Simulation summary

| formula | system | method | Si-F distance (bond that the reaction forms) [Å] | Si-F Mayer bond order (bond that the reaction forms) |
|---|---|---|---|---|
| entrance-channel complex of the gas-phase TaH2F3 + SiH4 → TaH3F2 + SiH3F exchange reaction | singlet spin state | ωB97X-D3(BJ) | 3.43 | 0.00 |